DFT results

formula	system	method	remark	computed mean energy of the third-lowest majority-spin impurity band in the gap (above the valence band edge) [eV]	computed bottom of the third-lowest majority-spin impurity band in the gap (above the valence band edge) [eV]	computed top of the third-lowest majority-spin impurity band in the gap (above the valence band edge) [eV]	filling of the third-lowest majority-spin impurity band in the gap [%]	share on Si of the third-lowest majority-spin impurity band in the gap [%]	share on Si's neighbors of the third-lowest majority-spin impurity band in the gap [%]
P63mc GaN containing 2.7×10²¹ cm⁻³ of Si_N substitutional defects (6.25% of N sites)	neutral dopants in a periodic supercell, undoped r2SCAN lattice parameters, without SOC	LAK on r²SCAN geometries	not checked against measurements; the valence band edge is ill-defined	1.21	0.63	1.74	81	26	32